Calculated properties

| compound | space group | case | theory | remark | result |
|---|---|---|---|---|---|
| InGaZnO₄ quenched into the amorphous state at 270 K ps⁻¹ | - | O atom (neighbours Zn at 1.90 Å (which has 4 O), Zn at 1.98 Å (4 O), Zn at 2.01 Å (4 O), Zn at 2.04 Å (4 O); 2.97 Å from the defect) at an O vacancy holding one H (charge +1; as H on metal; the missing O was bonded to 2 In and 2 Zn; nearest metals In at 1.9 Å, In at 2.4 Å, Zn at 2.8 Å, Zn at 2.8 Å and Zn at 3.0 Å) | LAK ΔSCF on r2SCAN geometries | not checked against measurements; a learned potential made the glass; without the cell's charged background, about 0.2 eV higher per unit of positive charge | core-level O 1s binding-energy shift (relative to its element's mean in the defect-free film) 0.74 eV |
| amorphous SiO2 with 4.1 OH per nm² | - | O atom (in C2H6HfO2; bonded to C and Hf; accepting an H bond from O; one of 2 alike) of the adsorbed product of the step O-H* + O-Hf(OMe)3* → (O)2Hf(OMe)2* + MeOH (earlier: Hf(OMe)4 monomer binds at O-H and loses OMe as MeOH), coverage 0.69 per nm² | PBEsol ΔSCF on r2SCAN+rVV10 geometries | its lab check passed, but had no case like this; one small patch, and a learned potential made the glass; the surface is metastable, as it has a lower form; the product may have lower forms | core-level O 1s binding energy (from the vacuum level of the adsorbate-free surface, calibrated to one measured line) 537.58 eV; core-level O 1s binding-energy shift (relative to the substrate's own line) -0.58 eV |
| MeNH2 adsorbed on bare Cu(111) | - | coverage 1.14 per nm², intact | vdW-DF2 | the same calculation in r2SCAN+rVV10 missed its lab check | adsorption energy (negative if bound) -0.62 eV |
| H-covered Si(001)-2×1, with one Ge atom just under the site | - | reaction Ge2H6(g) + H* → GeH3* + GeH4(g) (exchange with a surface group; the molecule's Ge atom gives one of its own H atoms to the leaving group, and takes the surface's) at a surface Si atom, slab model with a 2.36 nm² lateral cell | ωB97M-V//r2SCAN+rVV10 with a CCSD(T) cluster correction | not checked against measurements; the saddle covers only part of the step | activation barrier (from the adsorbed state) 1.79 eV; transition-state energy (relative to the separated reactants) 1.31 eV; reverse barrier (from the adsorbed products) 1.66 eV; overall barrier (largest rise from any state to a later one, desorption included) 1.79 eV |
| t-hafnium oxide | - | interstitial Mo atom (Moᵢ) | r2SCAN | this charge state isn't settled | distance from the Mo atom to its nearest neighbour, O (charge +6) 1.84 Å; distance from the Mo atom to its nearest neighbour, O (charge +5) 2.00 Å; distance from the Mo atom to its nearest neighbour, O (charge +4) 2.09 Å; distance from the Mo atom to its nearest neighbour, O (charge +3) 2.10 Å; distance from the Mo atom to its nearest neighbour, O (charge +2) 2.12 Å; distance from the Mo atom to its nearest neighbour, O (charge +1) 2.13 Å |
| hydrogenated amorphous silicon carbonitride (SiCN:H) with 39% H (modelled as Si36N22C28H54) | - | reaction Si-CH3 + NH3 → Si-NH2 + CH4 of one molecule with one Si-CH3 bond, at one 1.86 Å bond picked for a low transition state, with the attacked Si bonded to 2 N and 2 C, and the leaving C to 3 H and 1 Si at angles of 110°, 111° and 112° to the bond | rev-vdW-DF2 on r2SCAN+rVV10 geometries | not checked against measurements; the glass is a bond-switching model | energy of the molecule beside the bond before it reacts (relative to the free gas and the empty glass) -0.34 eV |
| Au (gold) | Fm-3m, no. 225 | freestanding 1.17-nm-thick (110)-oriented thin film, 8 ML thick | PBEsol + non-self-consistent spin-orbit coupling on rescaled r2SCAN geometries | - | density of states at the Fermi level 0.314 states/(eV atom) |
| gaseous triethoxoaluminium (Al(OEt)3) | - | Al atom (bonded to 3 O), single molecule in vacuum | r2SCAN ΔSCF on r2SCAN+rVV10 geometries | its lab check passed, but lacked some of these elements; its calibration, in a metal, may not carry over | core-level Al 2p3/2 binding energy (from the vacuum level, calibrated to one measured line) 80.02 eV |
| dissociative electron ionisation of isolated Hf(SH) (products: Hf, SH⁺, 2 e⁻) | - | - | r2SCAN-D4//ωB97X-D3(BJ) | not checked against measurements; an atom's spin-orbit lowering may be too small; the neutral has a lower form | thermochemical threshold energy at 0 K 14.20 eV |
| a-Si₃N₄ with an areal density of 4.3 per nm² for NH₂ and 4.3 per nm² for NH | - | reaction N-H* + Ru(cymene)(chd) → N-Ru(cymene)(chd·H)* (Ru(cymene)(chd) = (1,3-cyclohexadiene)(p-cymene)ruthenium) at a full inhibitor layer of acetic acid (bound by AcOH + NH2* → C2H3O2* + NH3; 4.3 per nm²), less one molecule per cell,, 1.16 nm² of surface per supercell | r2SCAN+rVV10 | a spectator ligand has slipped on or left its metal; an unconfirmed saddle; one patch of a glass that a learned potential made; the slab has a lower form | Bader charge of the reacting N atom at the transition state -1.93 e; Bader charge of the reacting H atom at the transition state 0.15 e; Bader charge of the reacting Ru atom at the transition state 0.64 e; Bader charge of the reacting C atom at the transition state -0.09 e |
| reaction Ru(dmbd)(CO)3* + O* → Ru(dmbd)(CO)2* + CO2* on Ru(0001) precovered with 7.5 O per nm² | - | 1.59 nm² cell, dmbd: 2,3-dimethylbutadiene | harmonic transition-state theory on rev-vdW-DF2 | this method missed its lab check on clean surfaces' barriers; an adsorbed state may be short-lived; the barrier may be too high, as the path starts above the reactants' lowest state; only an estimate, as no saddle converged; may be too fast, as any rise to the separated fragments isn't counted | log10 of the forward rate constant in s⁻¹ (200 °C, per site at unit coverages) -18.5; log10 of the forward rate constant in s⁻¹ (300 °C, per site at unit coverages) -12.8; log10 of the forward rate constant in s⁻¹ (400 °C, per site at unit coverages) -8.8 |
| p(2×2) asymmetric-dimer structure of clean Si(100) | - | AsH3 adsorbed, 1.18 nm² of surface per supercell | HSE06-D3(BJ)//r2SCAN+rVV10 | not checked against measurements | molecular adsorption energy (negative if bound) -1.19 eV |
| cubic zinc selenide | - | Fe-for-Zn substitution (FeZn) | HSE06 | this method missed its lab check | highest stable charge 1 e; lowest stable charge 0.00 e |
| (0001) face of bare cobalt | - | ordered monolayer of the phosphonic acid C8H19O3P (R-PO(OH)2 → RPO3* + H2, R = octyl), Γ = 3.17 molecules nm⁻², 1/cell | optB88-vdW on rev-vdW-DF2 geometries | not checked against measurements; uncertain by about 0.2 μB | change in the ferromagnetic slab's spin moment on coating 0.1 μB per molecule |
| Si₃N₄ on Si(111) | - | IF1 | r2SCAN | one small model of the interface; the same calculation in HSE06 missed its lab check | valence band offset (VBM of Si less that of amorphous Si3N4) 1.16 eV; conduction band offset (CBM of amorphous Si3N4 less that of Si) 1.63 eV |
| HfZrO4 | Pc | N on O's site, polar orthorhombic phase, Hf and Zr in alternate (001) planes, charge +1, on the O site with 2 Hf at 2.04 to 2.13 Å and 1 Zr at 2.17 Å, atom: N with 1 O at 1.54 Å, 2 Hf at 2.15 to 2.20 Å and 2 Zr at 2.29 to 2.91 Å, part of the defect | r2SCAN ΔSCF | such values missed their lab check | core-level N 1s binding-energy shift (relative to N on O's site at charge -1) 2.69 eV; initial-state part of the N 1s shift (relative to N on O's site at charge -1) 2.41 eV; final-state (screening) part of the N 1s shift (relative to N on O's site at charge -1) 0.28 eV |